[r2SCAN+rVV10] TlBiS2 (space group R-3m): modulus of rigidity (G) = 25 GPa, Young's modulus = 64 GPa
[r2SCAN+U+rVV10] Cs2Mn3Cl8 (space group C2/m): modulus of rigidity (G) = 6 GPa, Young's modulus = 17 GPa
[r2SCAN meta-GGA] dolomite-type MgCd(CO₃)₂: modulus of rigidity (G) = 52 GPa, Young's modulus = 134 GPa
[r2SCAN+rVV10] BiRhO3 (space group Pnma): modulus of rigidity (G) = 70 GPa, Young's modulus = 189 GPa
[r2SCAN meta-GGA] BaSrMo₂O₆ (space group P4/mmm): modulus of rigidity (G) = 90 GPa, Young's modulus = 233 GPa
[r2SCAN+rVV10] Tl₂HgF₄ (space group Cmmm): modulus of rigidity (G) = 9 GPa, Young's modulus = 24 GPa
[r2SCAN meta-GGA] CoNiSiP (space group P4/nmm): modulus of rigidity (G) = 110 GPa, Young's modulus = 277 GPa
[r2SCAN meta-GGA] CrRuIrO₆ (space group P4₂nm): modulus of rigidity (G) = 110 GPa, Young's modulus = 290 GPa